- ordered Cd0.5Hg0.5Te in P3m1: PET-OMat-S (machine-learned potential) heat of formation -0.31 eV atom⁻¹
- Mg3Cu2O4Cl2 in I4/mmm: LDA heat of formation -1.79 eV atom⁻¹
- GePb4 in R-3m: PBE+SOC (remark: doubtful: it includes the strain energy of another functional's geometry) heat of formation 0.26 eV atom⁻¹
- PdPt2Ni9 in P4/mmm: PBE heat of formation -0.04 eV atom⁻¹